Simulation summary

We ran r²SCAN+U on barium dysprosium cobalt oxide (BaDyCo₄O₇) in Cmc2₁ and found that its electron occupation of the 2p subshell per oxygen atom is 5.2 and its normalized first moment of the occupied O 2p projected density of states about the VBM is -3.23 eV. When barium zirconium molybdenum oxide (Ba₃Zr₂MoO₉) in C2/m is calculated with r²SCAN+U, the electron occupation of the 5p subshell per barium atom is 5.9, the normalized first moment of the occupied Ba 5p projected density of states about the VBM is -11.96 eV, the electron occupation of the 4d subshell per zirconium atom is 1.8, the normalized first moment of the occupied Zr 4d projected density of states about the VBM is -4.15 eV, the electron occupation of the 4d subshell per molybdenum atom is 3.7 and the normalized first moment of the occupied Mo 4d projected density of states about the VBM is -3.73 eV. We ran r²SCAN+rVV10 on C₂₄H₂₈F₁₀N₂O₆ in P1̄ and found that its electron occupation of the 2p subshell per nitrogen atom is 4.1, its normalized first moment of the occupied N 2p projected density of states about the VBM is -5.41 eV, its electron occupation of the 2p subshell per fluorine atom is 5.2 and its normalized first moment of the occupied F 2p projected density of states about the VBM is -6.90 eV. When CeHf2N4 in Cmcm is calculated with DFT (r2SCAN), the electron occupation of the 2p subshell per nitrogen atom is 4.0 and the occupied N 2p band centre relative to E_F is -2.62 eV. We ran r²SCAN+U on Ag3PuF8 in C2/m and found that its electron occupation of the 4d subshell per silver atom is 9.7, its occupied Ag 4d band centre relative to E_F is -1.23 eV, its electron occupation of the 6d subshell per plutonium atom is 1.1, its occupied Pu 6d band centre relative to E_F is -4.87 eV, its electron occupation of the 5f subshell per plutonium atom is 4.6 and its occupied Pu 5f band centre relative to E_F is -2.01 eV. We ran DFT (r2SCAN) on yttrium scandium zirconium oxide (Y₂ScZrO) in P4/mmm and found that its electron occupation of the 2p subshell per oxygen atom is 4.9 and its occupied O 2p band centre relative to E_F is -6.13 eV. When AgCuNiF6 in P-1 is calculated with r²SCAN+U, the electron occupation of the 2p subshell per fluorine atom is 5.7 and the normalized first moment of the occupied F 2p projected density of states about the VBM is -3.66 eV. We ran DFT (r2SCAN) on NbPtGa intermetallic in P6₃/mmc and found that its electron occupation of the 4d subshell per niobium atom is 4.2, its occupied Nb 4d band centre relative to E_F is -2.81 eV, its electron occupation of the 5d subshell per platinum atom is 8.8, its occupied Pt 5d band centre relative to E_F is -4.26 eV, its electron occupation of the 4s subshell per gallium atom is 1.1 and its occupied Ga 4s band centre relative to E_F is -7.70 eV. When gadolinium cobalt telluride (Gd₆CoTe₂) in P6̄2m is calculated with r²SCAN+rVV10, the electron occupation of the 5s subshell per tellurium atom is 1.6, the occupied Te 5s band centre relative to E_F is -12.66 eV, the electron occupation of the 5p subshell per tellurium atom is 4.3 and the occupied Te 5p band centre relative to E_F is -4.47 eV. We ran r²SCAN+U on CrTa2O5N in Pmn21 and found that its electron occupation of the 2p subshell per nitrogen atom is 4.1 and its normalized first moment of the occupied N 2p projected density of states about the VBM is -2.27 eV. When RbDy2Ag3Te5 in Cmcm is calculated with r²SCAN+rVV10, the electron occupation of the 4p subshell per rubidium atom is 6.0, the normalized first moment of the occupied Rb 4p projected density of states about the VBM is -11.54 eV, the electron occupation of the 4d subshell per silver atom is 9.9, the normalized first moment of the occupied Ag 4d projected density of states about the VBM is -4.47 eV, the electron occupation of the 5d subshell per dysprosium atom is 2.0 and the electron occupation of the 5s subshell per tellurium atom is 1.8. We ran DFT (r2SCAN) on Mg₄CuAg₂ intermetallic in R3̄m and found that its electron occupation of the 3d subshell per copper atom is 9.9, its occupied Cu 3d band centre relative to E_F is -3.04 eV, its electron occupation of the 4d subshell per silver atom is 9.9 and its occupied Ag 4d band centre relative to E_F is -5.56 eV. We ran DFT (r2SCAN) on Cu4Ag in P4/nmm and found that its electron occupation of the 3d subshell per copper atom is 9.8, its occupied Cu 3d band centre relative to E_F is -2.93 eV, its electron occupation of the 4d subshell per silver atom is 9.9 and its occupied Ag 4d band centre relative to E_F is -5.08 eV. When YBO2Se in Cmc21 is calculated with DFT (r2SCAN), the electron occupation of the 4p subshell per selenium atom is 4.8 and the normalized first moment of the occupied Se 4p projected density of states about the VBM is -1.33 eV. We ran DFT (r2SCAN) on Al₂PtIrMn₂Ti₂ in P4̄m2 and found that its electron occupation of the 5d subshell per platinum atom is 8.9, its occupied Pt 5d band centre relative to E_F is -4.63 eV, its electron occupation of the 3p subshell per aluminum atom is 2.6 and its occupied Al 3p band centre relative to E_F is -3.86 eV. When barium gadolinium oxide (Ba₃Gd₂O₇) in I4/mmm is calculated with DFT (r2SCAN), the electron occupation of the 5p subshell per barium atom is 5.9, the occupied Ba 5p band centre relative to E_F is -11.29 eV, the electron occupation of the 5d subshell per gadolinium atom is 1.5, the occupied Gd 5d band centre relative to E_F is -2.51 eV, the electron occupation of the 4f subshell per gadolinium atom is 7.0 and the occupied Gd 4f band centre relative to E_F is -2.48 eV.